Simulation summary

rev-vdW-DF2 gives the reaction SiBrI* → SiBr* + I* on Si-terminated C49-TiSi2(021) (axes a < c < b) (remark: the saddle has no imaginary mode on a rigid slab) a breaking Si-I bond distance at the TS of 3.21 Å, a net Bader charge of the adsorbate at the transition state of -0.46 e and an E_ZPE(TS) − E_ZPE(IS) of 0.00 eV.
rev-vdW-DF2 gives the reaction SiI* → I* + Si* on Ni/Si-terminated NiSi(010) (axes b < a < c) (remark: the saddle is mainly another motion than the bond's breaking) a breaking Si-I bond distance at the TS of 2.59 Å, an absolute value of the transition-state imaginary frequency, frozen slab of 30 cm^-1, a net Bader charge of the adsorbate at the transition state of 0.05 e and an E_ZPE(TS) − E_ZPE(IS) of -0.01 eV.
rev-vdW-DF2 predicts that the reaction SiH2I2* → SiH2I* + I* on Si-terminated Mo3Si(110) (remark: it probably has a faster way to split) has a breaking Si-I bond distance at the TS of 2.93 Å, an absolute value of the transition-state imaginary frequency, frozen slab of 44 cm^-1, a net Bader charge of the adsorbate at the transition state of -0.55 e and an E_ZPE(TS) − E_ZPE(IS) of -0.02 eV.
rev-vdW-DF2 predicts that the reaction cyclo[CH(SiI₂)CHCHCHCH]* → cyclo[CH(SiI)CHCHCHCH]* + I* on Si-terminated TaSi₂(101̄2) (remark: the surface itself rearranges) has a breaking Si-I bond distance at the TS of 3.06 Å, an absolute value of the transition-state imaginary frequency, frozen slab of 32 cm^-1, a net Bader charge of the adsorbate at the transition state of -1.74 e and an E_ZPE(TS) − E_ZPE(IS) of -0.01 eV.